compound & symmetry & system & method & a-axis length [Å] & length of lattice vector c [Å] & mean distance between the dopant and its 6 nearest neighbours [Å] & lattice volume change on a per-atom basis [%] \\
\hline
Nb$_{6}$CN$_{5}$ & P$\bar{6}$m2, no. 187 & bismuth on the niobium site (site 1 of 3), 1 out of 24 & DFT-r2SCAN & 2.981 & 17.38 & 2.460 & 1.731 \\